1. Si, H-Al pair (H_i–Al_Si), ground-state configuration in each charge state: r²SCAN relaxation volume ΔV_rel of the 0 charge state 12.2 Å³, lowest (most negative or least positive) strain derivative of the formation energy among defect orientations, (001) biaxial tension, q = 0 -98 meV/%, biaxial strain coefficient of the defect formation energy ((001) plane, tensile positive), highest value over all orientations, charge state 0 -84 meV/%, dE_f/dε for uniaxial stress ∥ [110] (ε > 0 in tension, q = 0, min. over orientations) -52 meV/%, rate of change of the formation energy with uniaxial-stress tensile strain along [110], q = 0, highest value over orientations -37 meV/%
2. the aqueous cleavage of the In-O bond of In(OH)2(H2O)-OZn(OH)(H2O)2 (a cluster model of an oxide of In, Ga, Zn or Sn, such as IGZO or ITO) by F⁻, 3 further explicit waters, etchant at 1 mol/L, a path on which the metal first binds the new group: ωB97M-V/SMD//B3LYP-D4 (remark: this method missed its lab check; includes the metal's uptake of water; the metal may hold too few waters; forms with a further bridge, which can be much lower, were left out) electronic energy ΔE of the prereaction complex referenced to the free reactants -86.7 kJ mol⁻¹, ΔE‡_el (separated reactants → TS1, In-F bond formation) -63.8 kJ mol⁻¹, electronic energy of the intermediate (bond intact, new non-water ligand on the metal) relative to separated reactants -95.1 kJ mol⁻¹, second-step (In–O bond scission) transition-state electronic energy relative to the reactants at infinite separation -51.5 kJ mol⁻¹, ΔE_elec of the product complex vs. separated reactants -73.6 kJ mol⁻¹
3. isolated slab with 2 metal-atom layers built from bulk antipolar Pbca ZrO2 in the (100) orientation, hkl relative to a 10.1 Å × 5.3 Å × 5.1 Å cell, unpassivated: HSE06 on r²SCAN+rVV10 geometries (remark: this method missed its lab check; the k-mesh can miss a band edge) ionisation potential from the bulk valence band maximum averaged over the two faces 8.06 eV
4. SiF3CH3 on Si-terminated CoSi2(111): r²SCAN+rVV10//rev-vdW-DF2 (remark: the same calculation in rev-vdW-DF2 missed its lab check) E_ads (negative if bound) -0.30 eV, formation energy relative to CH4(g), SiH4(g), HF(g) and H2(g) -4.42 eV
5. WO3 in P21/c, As incorporated on the O sublattice, occupying 4e with 2 W neighbours at an average 1.91 Å: r²SCAN with HSE06 band edges (remark: a lower state may be missing; a further charge may be stable; this method missed its lab check) max. stable charge state q 5 e, lower end of the stable charge-state range 4 e
6. amorphous TiB2, without spin polarization, covalent radii sum plus 0.45 Å tolerance for neighbours: r²SCAN (remark: a learned potential made the glass) mean B-B distance 1.78 Å, mean B-Ti distance 2.41 Å, mean Ti-Ti distance 3.10 Å
7. F segregated at the fcc Rh Σ5 (310)[001] symmetric tilt GB, interstitial dopant, areal concentration 1.09×10¹⁸ m⁻²: LAK + Landauer transport (remark: the same calculation in r2SCAN missed its lab check on pure metals' clean boundaries; may not be converged) change in specific resistance relative to the clean grain boundary -0.018 fΩ m², area-specific resistance 0.484 fΩ m², average electron reflection coefficient 53.6 %, Landauer G/A 1.106 ×10¹⁵ S/m²
8. V_O near the m-ZrO2(001)/a-SiO2 interface, d = 1.5 Å from interface 1 into the monoclinic ZrO2 layer, site with 3 Zr nearest neighbours: TASK (remark: one site in one model; the same calculation in HSE06 missed its lab check) Fermi level above the monoclinic ZrO2 VBM at which charge states +1 and 0 have equal formation energy 3.77 eV, Fermi level above the monoclinic ZrO2 VBM at which charge states 0 and -1 have equal formation energy 4.57 eV
9. an isolated pair of neutral Ti and Zn atoms, lowest electronic state found, relative to the separate atoms: scalar-relativistic LDA (remark: not checked against measurements) interatomic potential at 0.5 Å 1143.7 eV, interatomic potential at 0.6 Å 599.9 eV, interatomic potential at 0.7 Å 341.8 eV, interatomic potential at 0.8 Å 208.0 eV, interatomic potential at 0.9 Å 130.9 eV, interatomic potential at 1 Å 83.10 eV
10. amorphous Ga2O3, Ga atom (neighbours O at 1.83, 1.88 and 1.88 Å; H at 1.52 Å; nearest metal Ga at 3.03 Å; 1.52 Å from the defect) at interstitial H (charge -1; as H on metal; nearest metals Ga at 1.5 Å, Ga at 2.9 Å, Ga at 2.9 Å, Ga at 3.0 Å and Ga at 3.0 Å): r²SCAN (remark: not checked against measurements; a learned potential made the glass; usually not the lowest form at this charge; includes a lasting rearrangement of the glass; without the cell's charged background, about 0.2 eV higher per unit of positive charge; with the core hole its sign may differ) initial-state ΔBE(Ga 1s) vs. the Ga mean in the defect-free film -0.23 eV, initial-state contribution to the Ga 1s binding energy shift, referenced to the same atom with no defect present -0.34 eV
11. amorphous InGaZnO4 of low density (4.75 g/cm³), Zn atom (bonded to 4 O; 3.30 Å from the defect) at an O vacancy holding one H (charge -1; as H on metal; the missing O was bonded to 2 In and 1 Ga; nearest metals Ga at 1.9 Å, In at 2.0 Å, In at 2.2 Å, Zn at 3.3 Å and Zn at 3.4 Å): LAK on r²SCAN geometries (remark: such values missed their lab check; a learned potential made the glass; the structure isn't a minimum in HSE06; metals trap two of the electrons, and in HSE06 such forms are almost never as stable as charge +1) ⁶⁷Zn NQCC (C_Q) 40.8 MHz
12. Ge-substituted Pca2₁ Hf0.5Zr0.5O2, 6.25% of cation sites, -3% biaxially strained (001) film, disorder represented by a single Hf15Zr15Ge2O64 SQS, concerted polarization flip along the tetragonal pathway: r²SCAN+rVV10 mean anion shift relative to the cation sublattice 0.570 Å, path-averaged effective charge of an anion -2.02 e
13. AlTiAu2 in Fm-3m, r2SCAN-relaxed structure: HSE06 + Boltzmann transport with a constant relaxation time (remark: the same calculation in r2SCAN missed its lab check on Hall coefficients for a constant mean free path; the lattice has imaginary phonons at 295 K in one or more functionals) low-field ordinary Hall constant at 295 K (positive if hole-like) -4.03 ×10⁻¹⁰ m³/C
14. amorphous indium gallium zinc oxide with an atomic ratio of In:Ga:Zn = 2:2:1, O atom (bonded to 3 Ga; 2.62 Å from the defect) at interstitial H (charge -1; as H on metal; nearest metals In at 2.0 Å, Ga at 2.1 Å, In at 2.2 Å, Ga at 2.6 Å and Ga at 3.0 Å): LAK on r²SCAN geometries (remark: such values missed their lab check; a learned potential made the glass; usually not the lowest form at this charge) C_Q (e²qQ/h) of ¹⁷O 5.75 MHz
15. TiO2 in the rutile structure with Sc on 2 of the Ti sites and 1 O site left vacant in 8 formula units, Imm2 configuration, lowest in energy of those found, (110) film with biaxial strain η = +2%, axes in the ideal rutile setting, b ≥ a, single domain at T = 0 K and constant strain: LDA (remark: the same calculation in r2SCAN+rVV10 missed its lab check; functionals disagree on whether it's polar; for one orientation of the dopants; undoped rutile TiO2 comes out much too soft) minimum principal static relative permittivity 25.0, intermediate principal static relative permittivity 55.7, largest principal zero-frequency dielectric constant 176
16. FSG (SiOF) with 7 at.% F (modeled as Si36F8O68), one H2O molecule, TS geometry at one supercell's bottleneck, ringed by 7 Si and 7 O atoms and centred 2.08 Å from the nearest atom of the empty host, with a closest H–O contact of 2.17 Å: r²SCAN+rVV10 (remark: the glass is a bond-switching model; one of the path's saddles is unconfirmed, so the barrier may be too low) rigid-host harmonic frequency ω of guest mode 7 (in descending order of frequency) 250 cm^-1, rigid-host harmonic frequency ω of guest mode 8 (in descending order of frequency) 210 cm^-1